Simulation summary

According to rev-vdW-DF2, mercurous iodide (I4/mmm) (biaxially strained by -2% in the (001) plane) has an elastic strain energy of 2.698 meV/atom and an average in-plane stress (tensile positive) of -0.621 GPa.
According to PBEsol, Ga2SiO5 (Cmcm) has a calculated direct gap Eg,dir of 3.584 eV.
At the r2SCAN level, Hf2TiPd4P4 (Pm) (-2.25% uniaxial strain along [001], other dimensions held) shows an elastic strain energy of 8.054 meV/atom and a stress along the uniaxial loading direction (positive for tension) of -7.219 GPa.
According to PET-OMat-S (machine-learned potential), Rb4ZnCdGeSn (Cm) (Cm order with 100% unlike pairs) has an atomic volume of 39.9 A^3/atom.
According to PET-OMat-S (machine-learned potential), USbTe (I4/mmm) has an incompressibility of 60 GPa.
According to HSE06+BSE, CsZnCdBO3Cl2 (R3) (at a pressure of 0.5 GPa) has a ground-state direct-exciton binding energy of 1.140 eV, an energy of the lowest optically active exciton of 4.241 eV and a refractive index at 589 nm including excitonic effects of 1.702.
According to PET-OMat-S (machine-learned potential), Mg2Fe3Ge (R-3m) has an E_form of -0.06 eV atom⁻¹.
At the r2SCAN level, BiTlF6 (Fm-3m) (uniaxially strained by +2.4% along [001], zero transverse strain) shows a mh* (harmonic average over directions) of 0.751 m_0, an elastic strain energy of 5.828 meV/atom and a stress along the uniaxial loading direction (positive for tension) of 3.958 GPa.
According to PBEsol, cadmium orthogermanate (I-42d) has a θD from elastic constants of 236.3 K.
At the TM level, ErPtO2 (R-3m) (remark: doubtful) shows a density of states within about 0.2 eV of the Fermi energy of 0.527 states/eV per atom, a mean carrier speed at the Fermi energy of 3.011 10⁵ m/s and an electron spin polarization in an energy window around EF of -18.39 %.
At the HSE06 level, Ca3Sc3Sn2TaO14 (P321) (at 12 GPa) shows a lattice parameter a of 8.086 Å, a c-axis lattice parameter of 5.203 Å, a mass per unit volume of 5.059 g/cc, an average nearest-neighbor distance ⟨dNN⟩ of 1.984 Å, a shortest O–neighbor distance in the first coordination shell of 1.907 Å and a d_max from O to its first coordination shell of 2.004 Å.
At the HSE06 level, BeZnSe2 (Pmc21) shows a calculated electronic band gap of 3.44 eV.
According to PBEsol, CsVSe2 (C2/c) (spin-restricted) has a density of states within about 0.4 eV of the Fermi energy of 0.674 states/eV per atom and an energy relative to the ferromagnetically initialized configuration of 13.08 meV per V atom.
According to SevenNet-l3i5 (machine-learned potential), Ca3MnN3 (Cmcm) (remark: not the ground state) has an atomic volume of 15.5 A^3/atom.
At the SCAN level, Ti3TaCd2C2 (P3m1) (remark: doubtful: it includes the strain energy of another functional's geometry) shows an E_form of -0.60 eV atom⁻¹.
According to HISS, TaV3Au8 (Immm) has a net spin moment of 0.59 μB/atom.
According to PBEsol, PbCd4Te5 (R3m) has a me* of 0.14 m_0.
At the HSE06 level, MgBi2O6 (P42/mnm) (biaxially strained by +1% in the (001) plane) shows a threshold energy for strong absorption (10 per micrometer) of 2.923 eV, a R(589 nm) of 17.26 %, a real refractive index (589 nm) of 2.401, an optical extinction coefficient at a wavelength of 589 nm of 0.202, a real refractive index (193 nm) of 1.866 and an optical extinction coefficient at a wavelength of 193 nm of 0.830.
At the LDA level, HfSnSe2Te2 (P3m1) (at a pressure of 3 GPa) shows a calculated electronic band gap of 0.00 eV.
At the PBEsol level, Ni5CuSb2 (R3m) (R3m order with 75% unlike pairs) shows an atomic volume of 12.9 A^3/atom.
According to rev-vdW-DF2, Sn2PtSe6 (P-3m1) has an atomic volume of 24.2 A^3/atom.
According to r2SCAN, Ba2CaNbS6 (C2/m) (at a pressure of 4 GPa) has a lattice parameter a of 12.18 Å, a b-axis lattice constant of 6.558 Å, a c-axis lattice parameter of 7.469 Å, a mass per unit volume of 4.119 g/cc, an average nearest-neighbor distance ⟨dNN⟩ of 2.570 Å and a shortest S–neighbor distance in the first coordination shell of 2.408 Å.
According to TASK, W5Sb4 (I4/m) has a density of states within about 0.2 eV of the Fermi energy of 0.563 states/eV per atom.
According to PBEsol, Mg3HgS3Se (Amm2) (same cell size and shape as Cd3HgS3Se) has a calculated direct gap Eg,dir of 1.337 eV.
At the PBEsol level, Co4Pt4Ni (I4/mmm) shows a density of states within about 0.2 eV of the Fermi energy of 0.955 states/eV per atom, an electron spin polarization in an energy window around EF of -41.93 % and a maximum atom-resolved spin moment of 1.842 μB.
According to LDA (VWN), VSiSe (P4/nmm) has a density of states within about 0.2 eV of the Fermi energy of 0.594 states/eV per atom.
According to MN15-L, LaFeSi (P4/nmm) (biaxially strained by +1.5% in the (100) plane) has a density of states within about 0.2 eV of the Fermi energy of 0.929 states/eV per atom.
At the PET-MAD-S 1.6 (machine-learned potential) level, Y2Ir6B (Fm-3m) shows an atomic volume of 15.5 A^3/atom.
According to r2SCAN, Ca2PdCuP2 (P-6m2) (+2% biaxial strain in the (0001) plane) has a density of states within about 0.2 eV of the Fermi energy of 0.275 states/eV per atom, an elastic strain energy of 10.90 meV/atom and an average in-plane stress (tensile positive) of 4.475 GPa.
According to WC, PtCu6 (R-3) has an atomic volume of 12.1 A^3/atom.
According to r2SCAN+D3(BJ), C9H4ClN3S2 (P21/c) has an E_form of 0.05 eV atom⁻¹.
According to r2SCAN, TaPd8 (I4/mmm) has an E_form of -0.34 eV atom⁻¹.